Calculated properties

With rev-vdW-DF2, we obtain for orthorhombic AlB₅As₆ [Amm2] a formation enthalpy of 0.47 eV per atom.